{"formula": "(1 1 0)-oriented tetragonal Pt₄Au₅ surface", "sg": "I4/mmm, tetragonal", "case": "d_slab = 18.1 Å", "xc": "SG4", "remark": "doubtful: it includes the strain energy of another functional's geometry", "surface energy γ [J m⁻²]": 2.01}
{"formula": "(10-11)-oriented hexagonal HfNi₆Ge₆ surface", "sg": "P6/mmm, hexagonal", "case": "d_slab = 3.8 Å", "xc": "PET-OMat-S (machine-learned potential)", "surface energy γ [J m⁻²]": 1.08}
{"formula": "MgIn2As2", "sg": "P63/mmc", "case": "(0001) surface, 8.6 Å film", "xc": "r2SCAN", "surface energy γ [J m⁻²]": 0.87}
{"formula": "Mo3RuCo2Si3", "sg": "P3m1", "case": "(11-20) surface, 5.9 Å film", "xc": "HSEsol", "remark": "doubtful: it includes the strain energy of another functional's geometry", "surface energy γ [J m⁻²]": 2.58}
{"formula": "(0 0 1)-oriented orthorhombic ErPdGa surface", "sg": "Pnma, orthorhombic", "case": "d_slab = 3.8 Å", "xc": "MACE-MPA-0 (machine-learned potential)", "surface energy γ [J m⁻²]": 1.13}
{"formula": "YP5", "sg": "P21/m", "case": "(001) surface, 5.2 Å film", "xc": "r²SCAN+rVV10", "surface energy γ [J m⁻²]": 1.18}
{"formula": "(1 1 0)-oriented cubic MgYPt₂ surface", "sg": "Fm-3m, cubic", "case": "d_slab = 4.7 Å", "xc": "LDA", "remark": "doubtful: it includes the strain energy of another functional's geometry", "surface energy γ [J m⁻²]": 1.39}
{"formula": "Hf2TaIr", "sg": "P4/mmm", "case": "(110) surface, 4.6 Å film", "xc": "r²SCAN+rVV10", "surface energy γ [J m⁻²]": 2.15}
{"formula": "(1 0 0)-oriented tetragonal RbK₂PtO₄ surface", "sg": "I-4m2, tetragonal", "case": "d_slab = 12.7 Å", "xc": "WC", "remark": "doubtful: it includes the strain energy of another functional's geometry", "surface energy γ [J m⁻²]": 0.54}
{"formula": "(0 0 1)-oriented monoclinic V₇Mo₂ surface", "sg": "C2/m, monoclinic", "case": "d_slab = 8.5 Å", "xc": "PET-OMAD-S (machine-learned potential)", "surface energy γ [J m⁻²]": 2.85}
{"formula": "MoCoGa", "sg": "F-43m", "case": "(110) surface, 7.9 Å film", "xc": "r²SCAN+rVV10", "surface energy γ [J m⁻²]": 2.98}
{"formula": "(10-10)-oriented hexagonal Ga₃Bi surface", "sg": "P6₃/mmc, hexagonal", "case": "d_slab = 5.7 Å", "xc": "PET-OMAD-S (machine-learned potential)", "surface energy γ [J m⁻²]": 0.34}
{"formula": "(0 1 0)-oriented orthorhombic PdCu₅Zn₆ surface", "sg": "Cmmm, orthorhombic", "case": "d_slab = 11.4 Å", "xc": "r²SCAN+D3(BJ)", "surface energy γ [J m⁻²]": 1.95}
{"formula": "(1 0 0)-oriented monoclinic Y₂Cr₂CSi₂ surface", "sg": "C2/m, monoclinic", "case": "d_slab = 8.5 Å", "xc": "r²SCAN+rVV10", "remark": "doubtful: it includes the strain energy of another functional's geometry", "surface energy γ [J m⁻²]": 2.20}
{"formula": "(1 0 0)-oriented tetragonal SrCu₂AsSb surface", "sg": "P4/nmm, tetragonal", "case": "d_slab = 4.4 Å", "xc": "r2SCAN", "surface energy γ [J m⁻²]": 0.65}
{"formula": "MgZr5Zn4", "sg": "P4/mmm", "case": "(101) surface, 13.0 Å film", "xc": "PET-OMat-S (machine-learned potential)", "surface energy γ [J m⁻²]": 1.43}
{"formula": "ZrTiNi2Ge2", "sg": "R3m", "case": "(11-20) surface, 8.1 Å film", "xc": "N12", "remark": "doubtful: it includes the strain energy of another functional's geometry", "surface energy γ [J m⁻²]": 2.25}
{"formula": "(11-20)-oriented rhombohedral Pb₂CGe surface", "sg": "R3m, rhombohedral", "case": "d_slab = 6.1 Å", "xc": "r²SCAN+D3(BJ)", "remark": "doubtful: it includes the strain energy of another functional's geometry", "surface energy γ [J m⁻²]": -0.01}
{"formula": "(0 0 1)-oriented tetragonal YbNi₄P₂ surface", "sg": "P4₂/mnm, tetragonal", "case": "d_slab = 5.3 Å", "xc": "MACE-MPA-0 (machine-learned potential)", "surface energy γ [J m⁻²]": 1.80}
{"formula": "(11-20)-oriented rhombohedral Ag₄Al₃ surface", "sg": "R-3m, rhombohedral", "case": "d_slab = 7.2 Å", "xc": "LDA", "surface energy γ [J m⁻²]": 1.37}
{"formula": "ScSb", "sg": "P63/mmc", "case": "(11-20) surface, 4.1 Å film", "xc": "r2SCAN", "surface energy γ [J m⁻²]": 0.77}
{"formula": "(11-20)-oriented hexagonal ordered YTe₀.₅S₀.₅ surface", "sg": "P6₃/mmc, hexagonal", "case": "d_slab = 8.0 Å", "xc": "HSE06", "remark": "doubtful: it includes the strain energy of another functional's geometry", "surface energy γ [J m⁻²]": 0.96}
{"formula": "Ga5PSb4", "sg": "Imm2", "case": "(010) surface, 10.6 Å film", "xc": "r2SCAN", "surface energy γ [J m⁻²]": 0.61}
{"formula": "(1 0 0)-oriented tetragonal LaCoGeN surface", "sg": "P4/nmm, tetragonal", "case": "d_slab = 9.6 Å", "xc": "r2SCAN", "surface energy γ [J m⁻²]": 1.61}